According to HSE06 on r2SCAN geometries, an In atom (bonded to 5 O at 2.11 to 2.24 Å) in amorphous InZnO_x (In/Zn = 1/1) (melt-quench model no. 4, without defects) (remark: such values missed their lab check, which had only other elements; a learned potential made the glass) has a C_Q(¹¹⁵In) of 187 MHz.

At the PBE0-D3(BJ)//ωB97X-D3(BJ) level, cleavage of the Si$_2$H$_5$–Cl bond in gas-phase Si$_2$H$_5$Cl (parent molecule: chlorodisilane) (remark: not checked against measurements) shows a bond cleavage energy at 0 K of 4.43 eV.

According to ωB97X-D3(BJ), the transition state of the gas-phase reaction Ru(cyclo[CHCHCHCHN])(EtCp) + Si(OH)4 → Ru(cyclo[CHCHCHCHN])(OSi(OH)3) + EtCpH (singlet path; second reactant: a molecular model of a silanol, in a model with no Si-H; surface modeled: silica; EtCpH: 1-ethylcyclopentadiene) has a bond-breaking Ru···C distance of 2.17 angstrom, a Ru–C Mayer BO (bond being broken) of 1.38, a bond-breaking H···O distance of 1.27 angstrom, a H–O Mayer BO (bond being broken) of 0.33, a bond-forming Ru···O distance of 2.09 angstrom and a MBO of the forming Ru–O bond of 0.37.

According to harmonic transition-state theory on optB88-vdW//rev-vdW-DF2, *CH$_2$OH → *HCHO + *H on the Al/Ir-terminated IrAl(110) facet (remark: the same calculation in rev-vdW-DF2 missed its lab check on barriers) has a log10 of the forward rate coefficient in s⁻¹ at 200 °C of 9.2, a log10 of the forward rate coefficient in s⁻¹ at 300 °C of 9.8, a log10 of the forward rate coefficient in s⁻¹ at 400 °C of 10.2 and a log10 of the reverse reaction rate per site in s⁻¹ at unit coverages and 300 °C of 5.7.

According to r2SCAN+rVV10//rev-vdW-DF2, the reaction CHC* → CH* + C* on Si-terminated TiSi(210) (axes b < c < a) (remark: the same calculation in rev-vdW-DF2 missed its lab check; the surface itself rearranges) has an activation barrier relative to the adsorbed reactant of 1.30 eV.

At the r2SCAN on r2SCAN+rVV10 geometries level, a surface Cu atom (bonded to 9 Cu, and to Br of the adsorbate; level with the adsorbate-free surface's top heavy atom; one of 3 alike) beside reacted BrF3 (split into Br (on Cu) and 3 × F (on Cu)) on bare Cu(111) (coverage 1.14 per nm²) (remark: other products may be lower) shows a Bader effective charge of copper in the ground state of 0.11 e, a Bader charge on Cu in the core-hole state, including the charge of the hole of 0.61 e and an initial-state ΔBE(Cu 2p3/2) range across like atoms (max − min) of 0.06 eV.

At the HSE06 on r2SCAN geometries level, a Ga atom (bonded to 4 O; 3.78 Å from the defect) at interstitial H (charge +1; as a hydroxyl; nearest metals Zn at 2.6 Å, Ga at 2.7 Å, Zn at 2.8 Å, Zn at 2.8 Å and In at 2.9 Å) in amorphous In-Ga-Zn oxide (In:Ga:Zn = 5:1:6) (remark: such values missed their lab check; a learned potential made the glass; the sign means little, as η is near 1) shows a ⁷¹Ga quadrupolar coupling constant C_Q of 25.0 MHz.

At the scalar-relativistic r2SCAN level, a two-atom system of uncharged Ar and Sr in free space (lowest electronic state found, relative to the separated-atom limit) (remark: not checked against measurements) shows an energy relative to the separated atoms at R = 0.25 Å of 7539.6 eV, an energy relative to the separated atoms at R = 0.3 Å of 4934.1 eV, an energy relative to the separated atoms at R = 0.35 Å of 3427.2 eV, an energy relative to the separated atoms at R = 0.4 Å of 2470.3 eV, an energy relative to the separated atoms at R = 0.45 Å of 1763.5 eV and an energy relative to the separated atoms at R = 0.5 Å of 1284.3 eV.

At the B3LYP-D4/C-PCM level, the second transition state in the aqueous cleavage of the Si-O bond of Si(OSiH3)2(CH3)-OSiH3 (a cluster model of a low-k organosilicate) by H2O2 (keeping its O-O bond) (3 further explicit waters, etchant at 1 mol/L, associative path; at this point: Si-O breaks and 2 H transfers) shows a Si–O(leaving group) distance of 1.815 angstrom and an imaginary-mode frequency ν$_i$ (magnitude) of 553 cm⁻¹.

At the ωB97M-V/SMD//B3LYP-D4 with no outer waters level, aqueous [Ga(C3H10N2)(H2O)4]³⁺ (octahedral, singlet, ligand bound by 2 amine N; ligand, in any protonation state: 1,3-diaminopropane) shows a highest occupied molecular orbital (HOMO) energy of -11.251 eV, a lowest virtual orbital energy ε$_L$ (possibly a diffuse state) of 0.195 eV, a ΔG$_{solv}$ (implicit solvent) of -1854.2 kJ/mol and a dipole moment μ about the centre of mass of 10.65 D.

At the RPBE on r2SCAN+rVV10 geometries level, single Ag atom on free-standing graphene with a six-atom vacancy (one ring removed) whose 6 edge atoms are substituted by O (remark: the same calculation in r2SCAN+rVV10 missed its lab check) shows a binding energy at the most stable site, relative to the free atom (positive = bound) of -0.23 eV, a transition-state energy for penetration relative to the free atom of 0.59 eV, a most favorable site energy, adatom on the perfect sheet as reference of -0.01 eV and an energy at the top of the pass-through path measured from the adatom state on the pristine monolayer of 0.35 eV.

At the r2SCAN+rVV10 with HSE06 band edges level, a Cu interstitial defect in As$_2$Se$_3$ in #12 (remark: a lower state may be missing; such peaks were too low in GaN; this method missed its lab check on levels) shows a vertical emission energy for radiative hole capture by the -1 state of 0.30 eV.

According to r2SCAN + T-matrix and Boltzmann transport, a Ti interstitial defect in c-Si (defect charge +1, spin moment 3 μ$_B$, concentration 1·10²⁰ cm⁻³, RTA solution at T = 300 K, neglecting scattering by free electrons and holes) (remark: this method missed its lab check on dopants that give free carriers; leaves out scattering by the defect's spin or reorientation) has a frequency below which phonons contribute 50% of κ$_L$ of 1.7 THz and a phonon MFP at 50% thermal conductivity accumulation of 1100 nm.

At the hybrid DFT (HSE06) level, Ti at the Ga position in beta-Ga$_2$O$_3$ (minimum-energy configuration at every charge state) (remark: the supercell may bias an open shell's anisotropy; not checked against measurements) shows a slope of the defect formation energy versus biaxial strain in the (001) plane (tensile positive) for charge state 0 of -64 meV/% and a slope of defect formation energy vs. axial tensile strain, uniaxial stress in the [100] direction, q = 0 of -5 meV/%.

At the r2SCAN+rVV10 level, the reaction O-H* + MoCl5 → O-MoCl4* + HCl at a full inhibitor layer of aniline (bound by aniline + OH* → C6H6N* + H2O; 4.2 per nm²), less one molecule per cell, on model native oxide of Cu: Cu$_2$O(100), bridging OH coverage 5.6 per nm² (simulation cell cross-section 1.43 nm²) (remark: not checked against measurements; an unconfirmed saddle) shows a transition-state energy relative to the separated reactants of -0.86 eV and a change in transition-state energy on inhibition, inhibited minus uninhibited, most favourable site on each surface of 1.38 eV.

At the DFT (r2SCAN) level, the (10$\bar{1}$2) CTB in Cd in #194 (after a lateral shift from the ideal structure) (remark: rough) shows a dilatation normal to the fault plane of 0.12 angstrom.

At the harmonic transition-state theory on rev-vdW-DF2 level, surface decomposition of Co(PF$_3$)* to Co* + PF$_3$* on the mixed Co/Si termination of CoSi(100) (remark: this method missed its lab check on barriers) shows a log10 of the forward rate coefficient in s⁻¹ at 200 °C of 8.0, a log10 of the forward rate coefficient in s⁻¹ at 300 °C of 8.8, a log10 of the forward rate coefficient in s⁻¹ at 400 °C of 9.4 and a log10 of the reverse reaction rate per site in s⁻¹ at unit coverages and 300 °C of 9.0.

At the r2SCAN+rVV10 level, SiH$_3$Cl adsorbate on a clean TiSi$_2$(001) substrate (C54 phase) (molecular adsorption, coverage 0.64 nm⁻²) (remark: the thin slab distorts; the surface is metastable, as it has a lower form; at best metastable, as a reacted form is lower in r2SCAN+rVV10) shows a substrate deformation energy E$_{def}$,sub of 0.35 eV, an adsorbate deformation energy of 2.11 eV, an adsorbate-slab interaction energy, excluding deformation energies of -3.68 eV, a nonlocal correlation contribution to the adsorption energy (dispersion) of -0.28 eV, a ZPE change on adsorption of -0.04 eV and a highest adsorbate harmonic frequency of 2146 cm⁻¹.

At the ωB97X-D3(BJ) level, gaseous Al(OAc) (name: (acetato)aluminium) shows a zero-point vibrational energy (ZPVE) of 1.392 eV, a lowest harmonic vibrational frequency of 42 cm⁻¹ and a highest harmonic frequency of 3199 cm⁻¹.

At the CCSD(T)//ωB97X-D3(BJ) level, the gas-phase dissociation ZnMe2(NH3) → ZnMe2 + NH3 (remark: not checked against measurements) shows a bond cleavage energy at 0 K of 0.29 eV.

At the DD-PBE0 on HSE06 geometries level, Na at the In position in bixbyite In$_2$O$_3$ in #206 (charge -1, spin 1/2, on the In site with 6 O at a mean 2.18 Å, about C1 symmetry, nucleus: Na with 6 O at 2.29 to 2.48 Å, part of the defect, 2.48 Å from the atom with the most spin) (remark: this charge is never the stable one; the isotropic part lacks core polarization) shows a ²³Na Fermi contact term of -3.63 MHz and an axial component (A∥ − A$_{iso}$)/2 of the sodium-23 hyperfine tensor of 1.72 MHz.

According to transition-state theory on ωB97M-V//r2SCAN+rVV10, the reaction MoOCl3* + H2 → MoHOCl2* + HCl on product surface of O-H* + MoOCl$_4$ → O-MoOCl$_3$* + HCl on methylated amorphous SiO$_2$ (a model for SiOCH with 2.8 Si-CH$_3$ and 1.4 OH per square nanometer) (lateral cell area 1.45 nm², under 10 Pa of gas) (remark: not checked against measurements; one patch of a glass that a learned potential made; the reference surface relaxed to a lower form; the slab may have a lower form) has an Arrhenius activation energy of the reaction from the adsorbed state at 250 °C of 1.27 eV, a log10[k(250 °C)/s⁻¹] for the adsorbed precursor state reacting of -2.3, a log10 k$_r$ (reverse reaction, k$_r$ in s⁻¹) at 250 °C of 2.9, a −k$_B$ d ln k$_{des}$/d(1/T) of the gaseous product at 250 °C of 0.14 eV, a log10 k in s⁻¹ for the product desorption step at 250 °C of 12.8 and a log10 of the fraction of impinging molecules that react at 250 °C of -14.8.

At the TASK on r2SCAN geometries level, antimony-doped Si$_3$Ge (P-4m2) with [Sb_Si] = 1.5×10²¹ cm⁻³ (4.17% of that sublattice) (ordered alloy, periodic array of neutral dopants, site beside 2 Si and 2 Ge, at the undoped r2SCAN lattice, site symmetry mm2, no spin-orbit coupling) (remark: not checked against measurements; another form is close in energy, and other methods may prefer it) shows a VBM energy of the doped crystal relative to the pristine VBM, after alignment at the host cores of -0.085 eV, a spectral weight retained by the valence band edge of 98 %, an antimony character of the valence band edge of 5.9 %, a doping-induced conduction band edge shift (aligned at the host cores) of -0.130 eV, a band-unfolding weight of the CBM state of 97 % and a Sb character of the CBM of 4.9 %.

According to transition-state theory on HSE06-D3(BJ)//r2SCAN+rVV10, the etch step CHF3(g) → CF2 (near the surface, with no covalent bond to it) + F (on 1 Al) + H (on 1 O) (CHF3 breaking its C-F bond) on clean α-Al$_2$O$_3$(0001) (1.37 nm^2 surface supercell) (remark: not checked against measurements) has a log10 of the gas-surface reaction rate per open site in s⁻¹ at 1 Torr and 250 °C, gas phase as the initial state of 2.8, a log10 of the gas-surface reaction rate per open site in s⁻¹ at 1 Torr and 600 °C, gas phase as the initial state of 2.5, a lg(k/s⁻¹) at 25 °C, reactant already adsorbed of 3.4, a lg(k/s⁻¹) at 250 °C, reactant already adsorbed of 7.3 and a lg(k/s⁻¹) at 600 °C, reactant already adsorbed of 9.5.